Computed values

Crystal  System  Method  Local moment μ_Al (within atomic spheres, t = 7.82 fs) [μB]  Local moment μ_Al (within atomic spheres, t = 15.87 fs) [μB]  Local moment μ_Al (within atomic spheres, t = 22.83 fs) [μB]  Local moment μ_Al (within atomic spheres, t = 31.91 fs) [μB]  Local moment μ_Al (within atomic spheres, t = 42.25 fs) [μB]  Local moment μ_Al (within atomic spheres, t = 52.24 fs) [μB]
initially clean Al(111) with 3.6 O atoms added per nm²  recoil ejection of Al from the surface, θ = 0° kick along the outward normal to Al, 6.779 eV, anchored by 6 Al-Al and 2 Al-O bonds, 0.61 Å below the highest atom, 0.83 nm² cell, 0 K, single trajectory  r2SCAN molecular dynamics  0.00  0.00  0.00  0.00  0.00  0.00